formula, space group, system, theory, result
trigonal HfInNV, P-3m1, lattice fixed to that of HfTiInN, r2SCAN+D3(BJ)-ATM, calculated band gap 0.0 eV
orthorhombic AsBa4Br2Cl3, Imm2, -, PET-OMat-S (machine-learned potential), formation energy -2.2 eV/atom